Task: estimate the ωB97M-V/SMD//B3LYP-D4 with no outer waters result for [In(C$_{3}$H$_{4}$N$_{2}$)$_{2}$(OH)(H$_{2}$O)$_{3}$]2+ in water (octahedral, singlet, ligand bound by 2 ring N, protonated at ring N ×2; ligand, in any protonation state: imidazole).
Answer: lowest Wiberg bond order from In to the ligand's ring N 0.39, highest Wiberg bond order from In to the ligand's ring N 0.41, Wiberg bond order of the In–hydroxide bond 0.59, minimum indium–water Wiberg bond index 0.25 and maximum In–OH₂ Wiberg bond index 0.26

Q: What does r²SCAN give for an Ni atom inserted into amorphous SnO$_{2}$ (q = +3, average of the lowest-energy sites of the cells) (remark: a learned potential made the glass)?
A: The atoms-in-molecules (AIM) charge on Ni is 1.44 e and the M$_{tot}$ is 1 μB.

Q: What does rev-vdW-DF2//r²SCAN+rVV10 give for the reaction Mg* + 2 HCl(g) + 2 CH3CN(g) → Mg vacancy holding 2 H + MgCl2(CH3CN)2(g) at a top Mg atom (originally bonded to 5 O) on bare (100) facet of MgO (1.41 nm² surface cell) (remark: not checked against measurements)?
A: The net reaction energy per atom removed is -0.75 eV.

Task: estimate the HISS result for In on Hf's site next to Nb on Hf's site in monoclinic HfO2 in P21/c (net spin 1 μB at charge -1 and 2 μB at charge -2, in a metastable form at charge -1) (remark: the pair isn't bound at some charges; such values missed their lab check).
Answer: vertical photoluminescence energy for electron capture at charge -1 0.29 eV and E$_{abs}$ for electron photoemission to the conduction band from q = -2 (vertical) 2.28 eV

Task: estimate the PBE0-D3(BJ)//ωB97X-D3(BJ) result for the gas-phase dissociative electron attachment e⁻ + P(NH2)(NHtBu)2 → P(NHtBu)2 + NH2⁻ (remark: not checked against measurements).
Answer: thermochemical threshold at 0 K 2.76 eV

Q: What does HSE06 on r²SCAN geometries give for an O atom (bonded to 2 In and 2 Ga at 1.95 to 2.37 Å) in amorphous In-Ga oxide (In:Ga = 2:1) (defect-free, quenched sample 4) (remark: such values missed their lab check; a learned potential made the glass)?
A: The ¹⁷O quadrupolar coupling constant C_Q is -2.38 MHz.

Q: What does rev-vdW-DF2 give for the reaction H2O* → OH* + H* on Ir(211) precovered with 1.6 hfac per nm² (1.82 nm² cell, hfac: hexafluoroacetylacetonate) (remark: not checked against measurements)?
A: The ΔE$_{rxn}$ (species adsorbed separately) is -0.24 eV.

Q: What does HISS give for interstitial oxygen near the interface between amorphous ZrO$_{2}$ and the underlying amorphous Al$_{2}$O$_{3}$ (depth of 3.2 Å in amorphous ZrO$_{2}$ from interface 2, 2 O neighbor(s) in charge state +2, 3 Zr neighbor(s) in charge state -2) (remark: one site in one model; a metastable level in HSE06; the defect moves or rebonds away from this site; its depth differs with its charge; the same calculation in HSE06 missed its lab check)?
A: The Fermi level above the amorphous ZrO$_{2}$ VBM at which charge states 0 and -1 have equal formation energy is 2.48 eV and the Fermi level above the amorphous ZrO$_{2}$ VBM at which charge states -1 and -2 have equal formation energy is 2.08 eV.

Q: What does r²SCAN with HSE06 band edges give for manganese incorporated on the aluminum sublattice in Al$_{3}$GaP$_{4}$ in P$\bar{4}$3m (alloy with ordered site occupancies) (remark: such peaks were too low in GaN; this method missed its lab check on levels)?
A: The emission peak energy for radiative electron capture in charge state 0 is 1.24 eV.

Task: estimate the PBE0-D3(BJ)//ωB97X-D3(BJ) result for the gas-phase conversion of SiBr(NH$_{2}$)$_{3}$ to Si(NH$_{2}$)$_{4}$ via protonolysis by NH$_{3}$ with release of HBr.
Answer: Δ$_{r}$H(298 K) 39.6 kJ mol⁻¹

Q: What does HSE06 (relaxed in HSE06) give for interstitial hydrogen in amorphous indium gallium tin oxide (In:Ga:Sn = 4:1:1) (sample #3 (155 atoms), Fermi level at the CBM, relative to ½H$_{2}$) (remark: a learned potential made the glass; the activation energy is too high, to judge by measurements on In-Ga-Zn oxides; the highest saddle's energy is only estimated)?
A: The sum of the lowest formation energy and the long-range migration barrier, charge +1 is -0.14 eV.

Q: What does HSE06 give for osmium incorporated on the germanium sublattice in tetragonal GeO$_{2}$ (lowest-energy structure taken separately for each charge) (remark: the spin is unsure; the supercell may bias an open shell's anisotropy; not checked against measurements)?
A: The thermodynamic transition level ε(+2/+1) relative to the valence band maximum at a hydrostatic volumetric strain of -1.5% is 0.816 eV, the thermodynamic transition level ε(+2/+1) relative to the valence band maximum at a hydrostatic volumetric strain of +1.5% is 0.796 eV, the (+2/+1) charge transition level above the VBM at -2% biaxial strain in the (001) plane is 0.937 eV, the (+2/+1) charge transition level above the VBM at +2% biaxial strain in the (001) plane is 0.734 eV, the defect level E(+2/+1) − E$_{v}$, uniaxially stressed along [100] to -1% strain is 0.823 eV and the defect level E(+2/+1) − E$_{v}$, uniaxially stressed along [100] to +1% strain is 0.795 eV.

Q: What does HSE06-D3(BJ)//r²SCAN+rVV10 give for the reaction Si-H* + Al(OiPr)3 → Si-Al(OiPr)2* + iPrOH (ligand exchange on a hydrogen-ended surface) on H/Si(100)-(2×1) with one H at each end of every dimer (1.18 nm² supercell) (remark: not checked against measurements; crowded by its periodic images)?
A: The E(TS) − E(adsorbed reactants) is 0.87 eV, the transition-state energy relative to the separated reactants is -0.03 eV and the reverse energy barrier from the product state before desorption is 0.91 eV.

Task: estimate the r²SCAN ΔSCF on r²SCAN+rVV10 geometries result for a surface O atom (bonded to H and 2 La; accepting an H bond from O, donating an H bond to Cl; level with the adsorbate-free surface's top heavy atom) beside reacted SiHCl3 (split into Cl2HSi (on O) and Cl (on La)) on hydroxylated h-La$_{2}$O$_{3}$(0001) with 10.0 OH nm⁻² (surface concentration Γ = 0.83 nm⁻²) (remark: its lab check passed, but had no case like this; one of several forms of this termination; the surface is metastable, as it has a lower form; other products may be lower; a little less sure, as it converged slowly).
Answer: O 1s core ionization energy (relative to the vacuum level of the surface with no adsorbate, calibrated using one experimental peak) 534.55 eV

Task: estimate the r²SCAN result for ruthenium diffusion by exchange with a vacancy in AlSc in Pm$\bar{3}$m (starting pair Ru_Sc–V_Sc, lowest pair with Ru at Al's site, elemental or spontaneous-vacancy rich limits, no competing compounds) (remark: this method missed its lab check; the whole cell distorts, so it may depend on the cell's size; may not be converged with the cell's size; an upper bound; diffusion in real samples may be far faster).
Answer: activation energy of diffusion with equilibrium vacancies, Sc-rich 2.58 eV and activation energy of diffusion with equilibrium vacancies, Al-rich 1.59 eV

Task: estimate the HSE06 result for yttrium incorporated on the hafnium sublattice adjacent to a hydrogen interstitial defect in HfO$_{4}$Zr in Pc (polar orthorhombic phase, Hf and Zr in alternate (001) planes, charge -1, spin 1/2, about C1 symmetry, nucleus: Y with 7 O at 2.16 to 2.38 Å and 1 H at 2.41 Å, part of the defect, 3.39 Å from the atom with the most spin) (remark: this charge is never the stable one).
Answer: Voronoi atomic spin population ρ 0.021 electrons, p contribution to the site's PAW-sphere spin magnetisation 0.003 electrons, d-orbital spin population in the atom's PAW sphere 0.024 electrons and f-orbital spin population in the atom's PAW sphere 0.003 electrons